First-principles data

With r2SCAN+D3(BJ), we obtain for trigonal Pt3SeS3Te2 (P3m1, trigonal) (-2.4% isotropic strain within the (0001) plane) (remark: without LO-TO splitting) a maximum zone-center phonon frequency (no LO-TO splitting) of 326 cm-1.

With DFT (PBEsol), we obtain for tetragonal IrAgSn4 (P4/mmm, tetragonal) (remark: doubtful) an unscreened plasma frequency along c of 5.925 eV.

With HISS, we obtain for BaRh2GeAs (Fmm2) a density of states within about 0.4 eV of the Fermi energy of 0.316 states/eV per atom.

With HISS, we obtain for rhombohedral Mg2HfTiO6 (R3, rhombohedral) (uniaxial strain ε = -1.5% along [0001]) a calculated band-gap energy of 6.25 eV.

With MS-PBEl, we obtain for B2 NiAl (Pm-3m, cubic) (remark: doubtful: it includes the strain energy of another functional's geometry) a formation enthalpy of -0.70 eV per atom. Experimentally, it has a formation enthalpy of -28.3 kcal/mol (CsCl type, 298 K).

With HSE06+D3, we obtain for cubic SnH4 (I-43m, cubic) a density ρ of 2.304 g/cm3, a mean nearest-neighbour distance of 1.704 Å, a lattice constant a of 5.614 Å and a mean Sn-site bond distance (CN = 4) of 1.704 Å.

With r2SCAN+SOC, we obtain for tetragonal V4NbB4 (I4/m, tetragonal) a density of states within about 0.2 eV of the Fermi energy of 0.471 states/eV per atom.

Calculations on cubic CuCd2 (Fm-3m, cubic) with DFT-LDA yield a density of states within about 0.4 eV of the Fermi energy of 0.380 states/eV per atom.